{"compound": "OH-terminated m-HfO₂(1̄11) (terminal OH: 2.3 nm⁻², bridging OH: 2.3 nm⁻²)", "system": "Hf atom (bonded to 4 N and C, and to 2 O of the surface) of intact adsorbed Hf(NEtMe)4, surface coverage 0.76 nm⁻²", "method": "PBEsol ΔSCF on r²SCAN+rVV10 geometries", "remark": "its lab check passed, but had no case like this; its calibration, in a metal, may not carry over; less sure for a transition metal in a compound", "EB(Hf 4f7/2) (adsorbate-free surface E_vac = 0, calibrated to one experimental line) [eV]": 20.56}